Calculated properties

At the EAM (force field) level, tetragonal ordered Zr$_{2.5}$Ti$_{1.5}$CoAg$_3$ (#107) shows a v$_t$ (polycrystal) of 2.031 km/s and an elastic-constant Debye temperature T$_D$ of 258.9 K.

According to PBEsol, orthorhombic AgAlSnSe$_4$ (#74) has a ΔE$_f$ of -0.48 eV/atom.

At the LDA level, hexagonal BaPd$_2$Ga (#194) shows an electronic density of states near the Fermi level (within about 0.2 eV) of 0.480 states/eV per atom.

At the TM level, Ru5Co4Ni (P4/m) (remark: doubtful) shows a net spin moment of 0.44 μ_B/atom.

At the r²SCAN level, a tin substitutional on aluminum (next to 4 As) in triclinic Ga$_5$Al$_2$P$_3$As$_4$ (#1) (on 1 of 4 sublattice sites) (remark: doubtful) shows a substitution energy of 2.18 eV.

At the r²SCAN level, LaZrSbO6 (P312) (remark: doubtful) shows a hole effective mass m$_h$* harmonically averaged over directions of 2.117 mₑ.

At the SevenNet-0 (machine-learned potential) level, monoclinic SrAlP$_2$O$_8$ (#12) shows a V/N of 13.0 A^3/atom.

According to r²SCAN+SOC, monoclinic TlInF$_3$ (110) (#12) (thickness t = 4.2 Å) has an ionization energy of 6.69 eV.